{"formula": "SiH3 adsorbed on silicon-terminated CoSi2(111) with a precoverage of 3.4 ethylcyclopentadienyl per nm²", "case": "1.49 nm² of surface per periodic cell", "xc": "rev-vdW-DF2", "remark": "the surface itself rearranges; the layer has a lower arrangement that the search missed", "nearest surface Co distance from adsorbate Si [Å]": 2.34, "shortest Si-Si bond length at the adsorbate/surface interface [Å]": 2.76, "longest Si-H bond length in the adsorbate [Å]": 1.52}
{"formula": "SiH4 on CoSi(100) with mixed Co/Si termination and an iPr-amd precoverage of 1.3 per nm²", "case": "1.56 nm² cell, iPr-amd: N,N'-diisopropylacetamidinate", "xc": "rev-vdW-DF2", "remark": "it may split as it lands", "nearest surface Co distance from adsorbate Si [Å]": 2.29, "nearest surface Co distance from adsorbate H [Å]": 1.51, "longest Si-H bond length in the adsorbate [Å]": 1.87}